Calculated properties

Compound; Symmetry; Case; Functional; Remark; Result
wurtzite AlN; P63mc; C on N's site next to Zr on Al's site, charge +1, spin 1/2, about C3v symmetry, nucleus: N with 4 Al at 1.90 to 1.96 Å, 5.08 Å from the atom with the most spin; r²SCAN on HSE06 geometries; in a test radical the isotropic part was over 25% off the all-electron value; "isotropic ¹⁴N hyperfine coupling a 1.28 MHz; axial ¹⁴N hyperfine coupling b (A∥ = a + 2b) 0.70 MHz"
cubic boron nitride; No. 216; Si(B)–Mg(B) complex, charge +1, spin 1/2, about Cs symmetry, nucleus: N with 4 B at 1.56 to 1.57 Å, 2.31 Å from the atom with the most spin, mean of 2 alike; r²SCAN on HSE06 geometries; in a test radical the isotropic part was over 25% off the all-electron value; "isotropic ¹⁴N hyperfine coupling a 6.27 MHz; axial ¹⁴N hyperfine coupling b (A∥ = a + 2b) 4.29 MHz"
wurtzite gallium nitride; -; Mo(i), charge +2, spin 1, about Cs symmetry, nucleus: N with 4 Ga at 1.99 to 2.06 Å and 1 Mo at 2.25 Å, 2.25 Å from the atom with the most spin, mean of 2 alike; PBEsol on HSE06 geometries; -; "isotropic ¹⁴N hyperfine coupling a 1.73 MHz; axial ¹⁴N hyperfine coupling b (A∥ = a + 2b) 1.29 MHz; quadrupole coupling eQVzz/h of ¹⁴N -0.58 MHz; net spin on the atom (in its Voronoi cell) 0.063 electrons"
beta-silicon nitride; No. 176; Pd(Si), charge -1, spin 3/2, about Cs symmetry, nucleus: N with 2 Si at 1.68 Å and 1 Pd at 2.03 Å, 2.03 Å from the atom with the most spin; HSE06 hybrid DFT; the ground state is unsure; "isotropic ¹⁴N hyperfine coupling a 19.1 MHz; axial ¹⁴N hyperfine coupling b (A∥ = a + 2b) 2.62 MHz; quadrupole coupling eQVzz/h of ¹⁴N -2.13 MHz; field-gradient asymmetry η 0.38; net spin on the atom (in its Voronoi cell) 0.258 electrons; net s spin on the atom (in its PAW sphere) 0.022 electrons"